1. HfNiBr6 (P-31c, trigonal): r²SCAN+U+rVV10 CBM effective mass 38.00 mₑ
2. La6Sb4O12Te3 (Fd-3m): r2SCAN meta-GGA CBM effective mass 0.70 mₑ
3. C7H6N4Zn (C2/c, monoclinic): r²SCAN+rVV10 CBM effective mass 2.60 mₑ
4. CaMo2O4 (Fd-3m): r²SCAN+U CBM effective mass 0.50 mₑ
5. AlGaHgS4 (I-4, tetragonal): r2SCAN meta-GGA CBM effective mass 0.27 mₑ
6. AgAlSiSe4 (I-4): r²SCAN+rVV10 CBM effective mass 0.27 mₑ
7. Ag5Cu3HP4O16 (C2/c): r2SCAN meta-GGA CBM effective mass 17.00 mₑ
8. Na2TmReN4 (Pmn21): r2SCAN meta-GGA CBM effective mass 2.60 mₑ